{"compound": "La2Si7C5N4F2", "space_group": "Cmc21", "system": "(100) face", "method": "r2SCAN", "remark": "may be polar", "surface energy γ [J/m²]": 3.57}
{"compound": "CoFe3Si4", "space_group": "P31", "system": "(20-21) face", "method": "r2SCAN", "surface energy γ [J/m²]": 2.27}
{"compound": "Te3S", "space_group": "P3121", "system": "(11-21) face", "method": "r2SCAN+rVV10", "surface energy γ [J/m²]": 0.29}
{"compound": "ZnCdAs4", "space_group": "P21/c", "system": "(210) face", "method": "r2SCAN+rVV10", "surface energy γ [J/m²]": 0.58}
{"compound": "SnGa2ZnIr2RuGe", "space_group": "Pnn2", "system": "(001) face", "method": "r2SCAN", "surface energy γ [J/m²]": 1.74}
{"compound": "Sn2CuCa6N", "space_group": "Fm-3m", "system": "(211) face", "method": "r2SCAN", "surface energy γ [J/m²]": 0.77}
{"compound": "PaSn4", "space_group": "P4/mmm", "system": "(001) surface", "method": "PBEsol", "surface energy γ [J/m²]": 0.53}
{"compound": "PdRh3Ac2Ge4", "space_group": "P-4m2", "system": "(001) face", "method": "r2SCAN", "surface energy γ [J/m²]": 1.08}
{"compound": "HgS2", "space_group": "C2/c", "system": "(001) face", "method": "r2SCAN", "surface energy γ [J/m²]": 0.11}
{"compound": "CaAs2O6", "space_group": "P63/mcm", "system": "(10-13) face", "method": "r2SCAN", "surface energy γ [J/m²]": 0.92}
{"compound": "tungsten trioxide (WO3)", "space_group": "P63/m", "system": "(10-10) face", "method": "r2SCAN+U", "surface energy γ [J/m²]": 0.22}
{"compound": "Ba2Mn3GaGeAs3", "space_group": "P1", "system": "(-112) surface", "method": "r2SCAN", "surface energy γ [J/m²]": 0.59}